Calculated properties

## (101) surface of α-cristobalite SiO2 with a single-silanol density of 4.9 nm⁻², etch step (*O)3SiBr + HF(g) + H2O(g) → (*O)3SiF + HBr(g) + H2O(g) (HF replacing Br, with H2O as the proton's relay), cell area 1.63 nm²
HSE06-D3(BJ)//r2SCAN+rVV10 results
remark: r2SCAN+rVV10 missed its lab check on barriers; a higher saddle may lie on the way; a lower path may exist; the saddle covers only part of the step
backward activation energy Ea,b (adsorbed products as reference): 1.41 eV

## unpassivated InAs(110) surface, etch step COF2(g) → COF (on 1 As) + F (on 1 In) (COF2 breaking its C-F bond), 1.57 nm² supercell
r2SCAN+rVV10 results
remark: not checked against measurements; a higher saddle may lie on the way; the path starts from an adduct; the saddle covers only a later part of the step; the saddle covers only part of the step
activation energy of the reverse reaction: 1.10 eV

## (-111) surface of monoclinic HfO2, hydroxylated with 2.3 terminal and 2.3 bridging OH per nm², reaction O-SiH(NMe2)2* + H2O → O-SiH(NMe2)(OH)* + HNMe2 (co-reactant's ligand exchange; following O-H* + SiH(NMe2)3 → O-SiH(NMe2)2* + HNMe2; the grafted Si is bonded to one O of the surface), cell area 1.31 nm²
HSE06-D3(BJ)//r2SCAN+rVV10 results
remark: r2SCAN+rVV10 missed its lab check on barriers; a higher saddle may lie on the way; the barrier may be largely the molecule's release from another site; the by-product is still bonded
reverse energy barrier from the product state before desorption: 0.57 eV

## Ge(111) whose top-layer Ge atoms each carry one H, etch step (*Ge)2GeI2 + I2(g) → (*Ge)GeI3 + *GeI (I2 breaking the Ge-Ge back bond; once the site has reacted with 1 HI), 1.25 nm² supercell
rev-vdW-DF2//r2SCAN+rVV10 results
remark: r2SCAN+rVV10 missed its lab check on barriers; a ligand bridges two atoms, which the equation doesn't show; a lower path may exist; other bonds change too
activation energy of the reverse reaction: 0.54 eV

## hydroxylated wurtzite ZnO(0001) surface with a bridging OH density of 5.6 nm⁻², reaction OH* + EtOH → OEt* + H2O (surface group's replacement), 1.08 nm² supercell
r2SCAN+rVV10 results
remark: not checked against measurements; a barrierless path may exist; a higher saddle may lie on the way; a lower path may exist; the polar slab has an unscreened field; the product isn't quite the equation's; the saddle covers only a later part of the step; the saddle covers only part of the step
energy barrier of the reverse surface reaction, from adsorbed products: 0.02 eV

## Si(001)-(2×1):Cl, reaction SiH4(g) + Cl* → H* + SiH3Cl(g) (exchange with a surface group; the two bonds swap partners) at a surface Ge atom next to Ge, 2.36 nm² supercell
HSE06-D3(BJ)//r2SCAN+rVV10 results
remark: not checked against measurements; a higher saddle may lie on the way; other bonds change too; the saddle covers only a later part of the step; the saddle covers only part of the step
energy barrier of the reverse surface reaction, from adsorbed products: 1.37 eV

## bare diamond(100)(2×1) in the symmetric-dimer configuration, etch step NF3(g) → F (on 1 C) + NF2 (near the surface, with no covalent bond to it) (NF3 breaking its N-F bond), cell area 1.01 nm²
r2SCAN+rVV10 results
remark: not checked against measurements; a structure isn't fully relaxed; r2SCAN+rVV10's magnetism here may be an artefact
reverse barrier height: 2.25 eV

## β-Si3N4(0001) with 6.0 OH and 6.0 NH per nm², etch step (*N)2(*NH)Si(OH) + HF(g) + NH3(g) → (*N)(*NH)SiF(OH) + *NH + NH3(g) (HF breaking the Si-N back bond (to *N), with NH3 as the proton's relay), 1.50 nm² cell
RPBE//r2SCAN+rVV10 results
remark: r2SCAN+rVV10 missed its lab check on barriers; a higher saddle may lie on the way; the saddle covers only a later part of the step; the saddle covers only part of the step; the surface is metastable, as it has a lower form
backward activation energy Ea,b (adsorbed products as reference): 0.25 eV

## Si(001) 2×1 surface without co-adsorbates, reaction SnCl3* → SnCl2* + Cl* (decomposition of an adsorbed fragment; the group's Cl moves to a surface Si atom that is three or more bonds from its site, and its Sn atom bonds to a surface Si atom that is three or more bonds from its site) at the two atoms of one dimer (Si-SnCl3 and Si-Cl), 2.36 nm² supercell
rev-vdW-DF2//r2SCAN+rVV10 results
remark: r2SCAN+rVV10 missed its lab check on barriers; a higher saddle may lie on the way; may be too high, as neighbouring dimers tilt alike at a saddle; the saddle covers only a later part of the step; the saddle covers only part of the step; the surface rearranged as it relaxed
activation energy of the reverse reaction: -0.02 eV

## N dangling bond (back-bonded to two Si) near the nitrided SiO2/Si(110) interface, 0.3 Å into the amorphous SiO2 from interface 2, total charge 0, reaction: N-H → bare N + H on a nearby anion
RPBE results
remark: one path at one site in one model; the end is hardly a minimum; not checked against measurements
reverse reaction barrier: 0.04 eV
reaction energy, ΔE: 2.10 eV

## Ge dangling bond bonded to two Si atoms and one Ge atom near the interface between SiO2 and fully relaxed Si0.25Ge0.75(001), 1.4 Å into the Si0.25Ge0.75 from interface 1, total charge 0, reaction: Ge• + NH3 → Ge-NH2 + H
HSE results
remark: one path at one site in one model; the bonds that change differ from those named; the released atom ends up bonded, not free; an end point may not be fully relaxed; the products have a lower arrangement; not checked against measurements
reverse reaction barrier: 0.96 eV

## an O vacancy near the interface of amorphous Al2O3 on ZnO(11-20), 2.3 Å into the ZnO from interface 1, total charge +2, reaction: H in the O vacancy + H on a nearby anion → the vacancy + H2
HISS results
remark: one path at one site in one model; the end was held apart, and is no minimum; the H2 is bound to the site; a doubtful saddle; no saddle lies above both ends; not checked against measurements
reverse reaction barrier: 0.00 eV

## O vacancy near the HfO2/SiO2/Si0.75Ge0.25(001) interface (Si0.75Ge0.25 strained to Si), 2.6 Å into the amorphous SiO2 from interface 1, the upper (001) face of Si0.75Ge0.25 against SiO2, total charge 0, reaction: among the atoms of Si-Si + HF, a step that breaks F-H and forms Hf-O, O-Hf, Si-H and Si-F
RPBE results
remark: one path at one site in one model; a more direct path may be much lower; not checked against measurements
reverse reaction barrier: 4.19 eV

## SiO2 on Si0.75Ge0.25(001) strained to Si, Si dangling bond (backed by two Si and one Ge, a model of the Pb1 centre) near the interface, 1.0 Å into the Si0.75Ge0.25 from interface 1, total charge -1, reaction: Si-H → bare Si + H in a nearby bond
r²SCAN results
remark: one path at one site in one model; the products have a lower arrangement; the same calculation in HSE06 missed its lab check
reverse reaction barrier: 0.38 eV

## an As dangling bond (backed by two Ga) near the interface of Al2O3 on As-terminated GaAs(001), 0.7 Å into the GaAs from interface 1, the upper As-terminated (001) face of GaAs against Al2O3, total charge +1, reaction: As-H + H in a bond of the channel → bare As + H2
r²SCAN results
remark: one path at one site in one model; the bonds that change differ from those named; only one step of a longer route, starting from an intermediate; a lower spin state wasn't relaxed; not checked against measurements
reverse reaction barrier: 1.08 eV

## Ru(0001) with a 0.25 ML p(2×2) O overlayer in hcp hollow sites, reaction Ti(NMe2)4 → Ti(NMe2)3* + NMe2* (dissociative adsorption), 1.01 nm² supercell
RPBE//r2SCAN+rVV10 results
remark: r2SCAN+rVV10 missed its lab check on barriers; a higher saddle may lie on the way; crowded by its periodic images; other bonds change too; the saddle covers only a later part of the step; the saddle covers only part of the step
activation energy of the reverse reaction: 0.18 eV